{"compound": "GdCd3", "space_group": "No. 194", "method": "r2SCAN", "E_form [eV/atom]": -0.30}
{"compound": "K3Mn2Cl7", "space_group": "No. 139", "method": "r²SCAN+U", "E_form [eV/atom]": -1.95}
{"compound": "yttrium(III) telluride (Y2Te3)", "space_group": "No. 166", "method": "PBE", "E_form [eV/atom]": -1.39}
{"compound": "TlTaCl6", "space_group": "No. 148", "method": "PBE", "E_form [eV/atom]": -1.34}
{"compound": "Y2CrVO8", "space_group": "F222", "method": "r²SCAN+U", "E_form [eV/atom]": -3.01}
{"compound": "YW2B2", "space_group": "No. 15", "method": "PBE", "E_form [eV/atom]": -0.08}
{"compound": "CsCuF3", "space_group": "No. 140", "method": "r2SCAN", "E_form [eV/atom]": -2.35}
{"compound": "Fe6ZnAs", "space_group": "No. 225", "method": "r2SCAN", "E_form [eV/atom]": -0.03}
{"compound": "Mn3Rh", "space_group": "C2221", "method": "r2SCAN", "E_form [eV/atom]": -0.24}
{"compound": "K4PdSe5", "space_group": "Pmma", "method": "r²SCAN+rVV10", "E_form [eV/atom]": -0.98}
{"compound": "KSbO3", "space_group": "R-3", "method": "r²SCANh", "E_form [eV/atom]": -1.77}
{"compound": "CeOsIr", "space_group": "No. 74", "method": "r2SCAN", "E_form [eV/atom]": -0.53}
{"compound": "NaNiF4", "space_group": "Cmc21", "method": "r2SCAN", "E_form [eV/atom]": -2.33}
{"compound": "ThSiTe", "space_group": "No. 139", "method": "r²SCAN+rVV10", "E_form [eV/atom]": -1.02}
{"compound": "Te2Se", "space_group": "No. 156", "method": "r²SCAN+rVV10", "E_form [eV/atom]": 0.03}
{"compound": "K3As2F9", "space_group": "No. 155", "method": "r²SCAN+rVV10", "E_form [eV/atom]": -2.51}
{"compound": "Cd4BeSe5", "space_group": "I-4", "method": "r²SCAN+rVV10", "E_form [eV/atom]": -0.76}
{"compound": "ScMnAl", "space_group": "No. 74", "method": "r2SCAN", "E_form [eV/atom]": -0.40}
{"compound": "Be4GaNTe4", "space_group": "No. 82", "method": "r2SCAN", "E_form [eV/atom]": -0.49}
{"compound": "MnCr2CN2", "space_group": "No. 156", "method": "PBE", "E_form [eV/atom]": -0.28}
{"compound": "PbHfO3", "space_group": "Pnma", "method": "r²SCAN+rVV10", "E_form [eV/atom]": -2.77}
{"compound": "TlMnTe2", "space_group": "No. 119", "method": "r2SCAN", "E_form [eV/atom]": -0.35}
{"compound": "YW2Ga4", "space_group": "No. 139", "method": "r2SCAN", "E_form [eV/atom]": -0.26}
{"compound": "Cs2AgCuO2", "space_group": "No. 14", "method": "r2SCAN", "E_form [eV/atom]": -0.96}
{"compound": "ecandrewsite (zinc metatitanate)", "observed": "formation enthalpy -309.1 kcal/mol (298 K)", "method": "r²SCAN+U", "E_form [eV/atom]": -2.67}
{"compound": "Cu2MgO4", "space_group": "No. 12", "method": "r²SCAN+rVV10", "E_form [eV/atom]": -1.28}
{"compound": "Ba2SbBr", "space_group": "No. 225", "method": "HSEsol", "E_form [eV/atom]": -1.68}
{"compound": "CsAgHfTe3", "space_group": "P21/m", "method": "r²SCAN+rVV10", "E_form [eV/atom]": -0.93}
{"compound": "phosphoryl fluoride (POF3)", "space_group": "No. 160", "method": "r²SCAN+D4", "E_form [eV/atom]": -2.63}
{"compound": "NaCaFe4P4", "space_group": "No. 123", "system": "without spin polarization", "method": "r²SCAN+rVV10", "E_form [eV/atom]": -0.57}
{"compound": "post-perovskite MgGeO3", "space_group": "Cmcm", "observed": "MgGeO3 (phase not stated): formation enthalpy -1208.3 kJ/mol (298 K)", "method": "r2SCAN", "E_form [eV/atom]": -2.21}
{"compound": "RbMnWBr6", "space_group": "Pmma", "method": "r²SCAN+U+rVV10", "E_form [eV/atom]": -1.09}